{"compound": "ScCoPdZn", "space_group": "F-43m", "system": "neutral Sc-on-Zn antisite, 32-atom cell", "method": "SOGGA11", "density of states within about 0.4 eV of the Fermi energy [states/eV per atom]": 0.558}
{"compound": "Al3AuRh2Zr3", "space_group": "No. 189", "system": "neutral Au on the Zr site, 27-atom simulation cell, with respect to the elemental phases", "method": "DFT-PBEsol", "formation energy [eV]": 1.58}